{"formula": "gaseous Ga(C10H18N3)H2 (C10H18N3 has SMILES CN(C)Cc1ccc(CN(C)C)[n-]1)", "case": "from the crystal with space group P21/c, 4 formula units per primitive cell, hypothetical packing copied from the Al analogue", "xc": "rev-vdW-DF2", "dipole moment magnitude [D]": 1.68, "mean bond length ⟨d(Ga–N)⟩ [angstrom]": 2.243}
{"formula": "gaseous Al(NH2NH)(CH3)2", "xc": "ωB97X-D3(BJ)", "magnitude of the dipole moment [D]": 2.79}